SnRh₂Y (I4/mmm, No. 139), (213) slab / r²SCAN / surface energy 1.32 J/m^2
Ti2GeSi (P21/m), dilute Cu solute / r²SCAN / solution energy of Cu 0.93 eV / copper solution energy E_sol at saturation 1.05 eV / Cu solute misfit volume ΔV -1.7 Å³ / solution enthalpy difference (at saturation minus from the element) 0.12 eV